Computed values

According to r2SCAN+rVV10, RbNa2PSe4 (space group P-42_1c) has a volume of 26.8 Å³ per atom. According to r2SCAN, CrPd12Cu6 (space group R-3) has a quadrupole coupling size (Cu) of 3.46 MHz and a highest NQR line (Cu) of 1.87 MHz. According to r2SCAN, Sc3Au2Ga4 (space group C2/m) has a calculated band gap with spin-orbit coupling of 0.00 eV. According to r2SCAN, Nd2ONBr (space group P3m1) has a mean electron mass of 0.48 electron masses. At the r2SCAN with spin–orbit coupling level, C13H11Br2NO (space group P-1) shows a valence spin splitting of 0.00 meV, a valence spin splitting coefficient α of 0.00 eV Å, a conduction spin splitting of 0.00 meV and a conduction spin splitting coefficient α of 0.00 eV Å. According to r2SCAN+rVV10, C14S4F8 (space group P2_1/c) has an energy above hull of 339 meV/atom, a cohesive energy of 5.34 eV/atom and a density of 2.15 g/cm³. According to r2SCAN, La2CoAgIn (space group P4/mmm) has a quadrupole coupling size (Co) of 130 MHz, a highest NQR line (Co) of 27.8 MHz, a field gradient Vzz (Ag) of -3.41 ×10²¹ V/m², a field gradient's asymmetry (Ag) of 0.00, a field gradient Vzz (In) of -36.4 ×10²¹ V/m² and a field gradient's asymmetry (In) of 0.00. At the r2SCAN level, Ni4Ga3Ge (space group R3) shows a shear modulus of 75.1 GPa, a Young's modulus of 196 GPa, a Poisson ratio of 0.30, a density of 8.73 g/cm³, a hydrostatic bulk modulus of 164 GPa and a universal anisotropy index of 0.05.